CoIr2Si4 (space group C2/m), constrained to the CoIr2Ge4 lattice / DFT (PBEsol) / density of states N(E) averaged over approximately EF ± 0.2 eV 0.343 states/eV per atom / spin polarization around the Fermi energy 0.83 % / maximum site-projected spin moment 0.393 μB